cubic BeSe (#216) (shear plane (111), shear direction [1-10], remaining stresses zero) was studied in DFT-r2SCAN, where its d_min(Be–Se) at peak stress (neighbor pairs of the unstrained lattice) equals 2.18 angstrom and its max. Be-Se interatomic distance at max. stress (zero-strain neighbor list) equals 2.42 angstrom.